First-principles data

BaCdFP in #129 / HSE06 / hole Fermi surface complexity factor (HSE06) 3.1 / hole mass m_h along the lowest-mass direction with the HSE06 hybrid functional 0.51 m_e / min[E_VB1(k) − E_VB2(k)] for the top two valence bands near the VBM (HSE06) 0.05 eV / assured hole complexity factor calculated with the HSE06 hybrid functional 3.1 / assured hole density-of-states effective mass (HSE06) 1.61 m_e